DFT results

Zr<sub>2</sub>Au (I4/mmm) | DFT-r2SCAN | states at the Fermi level 0.42 per eV per atom